DFT results

Task: estimate the r2SCAN+U result for Tl2UCl6 (C2/m).
Answer: electron mass (along b) 16 m_e and electron mass (at 6° from the normal to the bc plane) 35 m_e

Task: estimate the r2SCAN+U result for CsCaUBr6 (P-31c).
Answer: electron mass (in the ab plane) 6.8 m_e

Q: What does r2SCAN+rVV10 give for Cs2RbCd2Br7 (I4/mmm)?
A: The electron mass (in the ab plane) is 0.29 m_e and the electron mass (along c) is 1.6 m_e.

Q: What does r2SCAN+rVV10 give for RbNaAgSb (P2_1/m)?
A: The electron mass (along b) is 0.14 m_e, the electron mass (at 6° from a) is 0.71 m_e and the electron mass (at 6° from the normal to the ab plane) is 0.80 m_e.

Q: What does DFT (r2SCAN) give for Gd2Te4O11 (C2/c)?
A: The electron mass (at 14° from c) is 1.4 m_e, the electron mass (along b) is 3.0 m_e and the electron mass (at 14° from the normal to the bc plane) is 4.3 m_e.

Task: estimate the r2SCAN+rVV10 result for FrH2 (C2/m).
Answer: electron mass (at 2° from [101]) 0.61 m_e, electron mass (at 14° from [10−1]) 0.66 m_e and electron mass (along b) 2.0 m_e

Q: What does DFT (r2SCAN) give for LaHgO2Cl (P21/m)?
A: The electron mass (along a) is 0.30 m_e, the electron mass (along b) is 0.88 m_e and the electron mass (normal to the ab plane) is 1.5 m_e.

Q: What does DFT (r2SCAN) give for Gd3Al4AmO12 (Pm)?
A: The electron mass (at 13° from the normal to the bc plane) is 4.1 m_e and the electron mass (at 13° from c) is 7.9 m_e.

Q: What does DFT (r2SCAN) give for scheelite LiLuF4?
A: The electron mass (in the ab plane) is 0.56 m_e and the electron mass (along c) is 0.59 m_e.

Task: estimate the r2SCAN+U result for Fr2MnV2O6Br2 (Cmm2).
Answer: electron mass (along a) 12 m_e and electron mass (along b) 28 m_e

Q: What does DFT (r2SCAN) give for Li2(NH3BH3)(BH4)2 (Pnma)?
A: The electron mass (along a) is 1.2 m_e, the electron mass (along c) is 1.4 m_e and the electron mass (along b) is 3.5 m_e.

Task: estimate the DFT (r2SCAN) result for La2ZrO5 (Pnma).
Answer: electron mass (along a) 1.4 m_e, electron mass (along b) 2.4 m_e and electron mass (along c) 30 m_e

Q: What does r2SCAN+U give for MnAuO3 (P2_1/m)?
A: The electron mass (at 5° from [101]) is 0.96 m_e, the electron mass (along b) is 1.4 m_e and the electron mass (at 11° from [10−1]) is 7.7 m_e.

Task: estimate the r2SCAN+rVV10 result for C18H12Cl3OP (P-1).
Answer: electron mass (at 12° from b) 3.5 m_e, electron mass (at 12° from the normal to the bc plane) 12 m_e and electron mass (at 3° from c) 18 m_e

Q: What does r2SCAN+rVV10 give for TlAuSe (Pmma)?
A: The electron mass (along a) is 0.10 m_e, the electron mass (along b) is 0.15 m_e and the electron mass (along c) is 0.28 m_e.

Task: estimate the DFT (r2SCAN) result for In2Ti2O7 (C2/m).
Answer: electron mass (at 27° from a) 0.83 m_e, electron mass (at 27° from the normal to the ab plane) 1.6 m_e and electron mass (along b) 5.5 m_e

Task: estimate the DFT (r2SCAN) result for SrSn(PO4)2 (P-3).
Answer: electron mass (in the ab plane) 0.65 m_e and electron mass (along c) 0.62 m_e

Q: What does r2SCAN+rVV10 give for Sn4SI6 (C2/m)?
A: The electron mass (along b) is 0.22 m_e and the electron mass (along a) is 0.43 m_e.

Q: What does r2SCAN+U give for WP4O12 (C2/m)?
A: The electron mass (at 12° from c) is 42 m_e.

Task: estimate the r2SCAN+rVV10 result for C13H13N5S (P-1).
Answer: electron mass (at 13° from [1−10]) 12 m_e and electron mass (at 19° from [111]) 38 m_e

Q: What does r2SCAN+rVV10 give for KPbBiBr6 (P-31c)?
A: The electron mass (in the ab plane) is 0.55 m_e and the electron mass (along c) is 1.6 m_e.

Q: What does DFT (r2SCAN) give for Nd3Si2O8Cl (Pnma)?
A: The electron mass (along c) is 0.80 m_e, the electron mass (along a) is 0.81 m_e and the electron mass (along b) is 7.2 m_e.

Q: What does DFT (r2SCAN) give for SrAl2O4 (C2)?
A: The electron mass (at 39° from a) is 0.42 m_e, the electron mass (along b) is 0.45 m_e and the electron mass (at 39° from the normal to the ab plane) is 0.47 m_e.

Q: What does DFT (r2SCAN) give for MgAlIO6 (P-31c)?
A: The electron mass (in the ab plane) is 0.55 m_e and the electron mass (along c) is 0.79 m_e.

Task: estimate the DFT (r2SCAN) result for Cu2O(SO4) (C2/m).
Answer: electron mass (along b) 6.3 m_e and electron mass (at 19° from the normal to the bc plane) 14 m_e

Task: estimate the r2SCAN+rVV10 result for C12H19Cl3O2 (P2_1).
Answer: electron mass (along b) 5.5 m_e and electron mass (along a) 16 m_e

Task: estimate the r2SCAN+rVV10 result for BaHgSnS4 (Pnn2).
Answer: electron mass (along c) 0.26 m_e, electron mass (along b) 0.53 m_e and electron mass (along a) 0.60 m_e

Task: estimate the r2SCAN+rVV10 result for Cs2Sc2TiS6 (C2/m).
Answer: electron mass (along b) 0.88 m_e, electron mass (at 4° from the normal to the bc plane) 1.4 m_e and electron mass (at 4° from c) 3.8 m_e

Q: What does r2SCAN+rVV10 give for C8H6AgN3O2 (P2_1/c)?
A: The electron mass (along b) is 1.9 m_e, the electron mass (at 16° from a) is 5.1 m_e and the electron mass (at 16° from the normal to the ab plane) is 38 m_e.

Q: What does DFT (r2SCAN) give for Mg3N2 (R-3c)?
A: The electron mass (in the ab plane) is 0.25 m_e and the electron mass (along c) is 0.17 m_e.

Task: estimate the DFT (r2SCAN) result for CsTl(SeO4)2 (R-3).
Answer: electron mass (in the ab plane) 0.62 m_e and electron mass (along c) 1.3 m_e

Task: estimate the r2SCAN+rVV10 result for Mg2CdSe3 (Cc).
Answer: electron mass (at 33° from the normal to the bc plane) 0.20 m_e, electron mass (along b) 0.20 m_e and electron mass (at 33° from c) 0.20 m_e